Simulation summary

crystal	symmetry	case	theory	remark	step formation energy per period [meV]	step formation energy per length [meV/Å]
Co	Fm-3m	A step (close-packed, with a square microfacet) on the (111) surface, unreconstructed, one layer high, from the vicinal (112) surface with terraces 5.7 Å wide	DFT (PBEsol)	the same calculation in r2SCAN+rVV10 missed its lab check	523	213.6
iridium (Ir)	#225	ledge along [1-12] on the (110)-oriented surface, unreconstructed, one layer high, from the vicinal (11 9 -1) surface with terraces 11.1 Å wide	LDA on rescaled PBEsol geometries	the same calculation in r2SCAN+rVV10 missed its lab check; not converged with the slab's thickness or the k-mesh	255	54.4